Computed values

When S4SnTi [Imma] is calculated with LDA, the enthalpy of formation is -0.93 eV per atom.